Simulation summary

amorphous In-Ga oxide (In:Ga = 2:1), O atom (bonded to 3 In; 3.14 Å from the defect) at an O vacancy holding one H (charge +1; as H on metal; the missing O was bonded to 4 In; nearest metals In at 2.1 Å, In at 2.1 Å, In at 2.4 Å, In at 2.5 Å and Ga at 3.4 Å) by r2SCAN (remark: not checked against measurements; a learned potential made the glass; without the cell's charged background, about 0.2 eV higher per unit of positive charge; with the core hole its sign may differ) => initial-state O 1s core-level shift (CLS) from the mean O binding energy in the defect-free film -0.06 eV, initial-state O 1s core-level shift (CLS) from the same atom's binding energy in the pristine structure 0.04 eV
H-covered 4H-SiC(0001) with one adatom bound to each topmost Si, etch step (*C)3Si• + Cl2(g) → (*C)3SiCl + Cl(g) (the dangling bond taking Cl from Cl2), cell area 0.98 nm² by HSE06-D3(BJ)//r²SCAN+rVV10 (remark: on the hexagonally stacked one of this polytype's two terraces) => calculated pre-reaction bandgap of the thin slab with surface states 2.21 eV, energy of the highest occupied state of the initial slab, referenced to vacuum -5.63 eV, slab LUMO energy vs. vacuum before the reaction step -3.42 eV, calculated gap between the highest occupied and lowest unoccupied levels of the thin slab, surface states included, after the step and loss of any gaseous product 3.42 eV, vacuum-aligned highest occupied level of the product slab, free of gaseous products -6.67 eV, slab LUMO energy vs. vacuum after reaction, with any gas-phase product removed -3.25 eV